First-principles data

We ran r2SCAN0 on Rb4AuCl3 (#65) and found that its theoretical band-gap energy is 4.94 eV.
When lithium indium telluride (#164) (under uniaxial strain of +0.75% in the [11-20] direction) is calculated with GW (G0W0 from HSE06), the theoretical band-gap energy is 0.94 eV. Experimentally, unstrained LiInTe2 (chalcopyrite, I-42d) has a band gap of 1.46 eV.